First-principles data

r2SCAN shifted to the HSE06 gap run on CaEu(OH)2I2 (Cm, No. 8) finished: refractive index in the long-wavelength limit = 1.83, clamped-ion dielectric permittivity ε(∞) = 3.35, refractive index n (λ = 589 nm) = 1.88, birefringence in the long-wavelength limit = 0.025, birefringence at 589 nm = 0.027, Vd = 21
r2SCAN meta-GGA run on ThTeO5 (C2/c, No. 15) finished: cell volume per atom = 15 Å³/atom